Simulation summary

amorphous Si3N4 surface with 4.3 NH2 nm⁻² and 4.3 NH nm⁻², reaction N-[C6H12BO2]* + MoO2Cl2 → N-MoOCl2(O[C6H12BO2])* at a full inhibitor layer of pinacolborane (bound by HBpin + H* → BC6H12O2* + H2; 1.7 per nm²), cell footprint 1.16 nm² by r2SCAN+rVV10 (remark: one patch of a glass that a learned potential made; the slab has a lower form) → reacting B–O bond distance at the saddle point 1.45 Å, reacting Mo–N bond distance at the saddle point 2.08 Å, reacting B–N bond distance at the saddle point 2.10 Å